First-principles data

B2S3 (P2_1/c, #14), (1 0 1)-oriented surface, S (out of BS) termination above B (out of BS), S, BS, B4S6, BS, S, BS, BS and S, from the bulk band edges by r2SCAN+rVV10 -> EA 4.2 eV
antiperovskite La3InC, (1 1 0)-oriented surface, half a plane of La termination above LaInC by r²SCAN -> work function Φ 2.1 eV
BaIr2Cu intermetallic (R3m, #160), (0001)-oriented surface, half a plane of Ba termination above Ir by r²SCAN -> work function Φ 1.7 eV
Mg4Pt3Au intermetallic (P4/mmm, #123), (1 0 1)-oriented surface, Pt termination above Mg and Au and, on the other side, Mg termination above Pt and Mg by r²SCAN -> surface energy averaged over both terminations 1.61 J/m^2, mean tensile surface stress averaged over in-plane directions 1.3 N/m